Simulation summary

r²SCAN run on Si3CSn2 [Imm2] finished: formation energy = 0.50 eV per atom
AM05 run on TiCr2Mn [F-43m] finished: density of states within about 0.2 eV of the Fermi level = 0.667 states/eV per atom, mean Fermi velocity = 4.074 10⁵ m/s